Computed values

We ran G0W0 with spin-orbit coupling on AlO6TeY in P-31c, #163 and found that its calculated band gap is 6.60 eV.
We ran DFT-HSE06 on Cu2HgS3SeSi in Cm, #8 and found that its calculated band gap is 1.39 eV.
We ran an optimally tuned hybrid with spin-orbit coupling on ordered HfSe0.5S2.5 in Pm, #6 and found that its calculated band gap is 1.97 eV.
When Ba2F6Zn in Cmce, #64 is calculated with DFT-r2SCAN, the calculated band gap is 5.77 eV.
When KNdO2 in R-3m, #166 is calculated with DFT-HSE06 (remark: 4f levels left out), the calculated band gap is 5.15 eV.
When La5O12Os2 in C2/m, #12 is calculated with DFT-HSE06, the calculated band gap is 1.25 eV.
We ran DFT-HSE06 on BaIn2Sb4 in Pmn2_1, #31 and found that its calculated band gap is 0.00 eV. In experiments on BaIn2Sb4 (Pnma), the band gap is 0.1 eV (approximate).
We ran r2SCAN+rVV10 on BPSi2 in I-42d, #122 and found that its calculated band gap is 0.51 eV.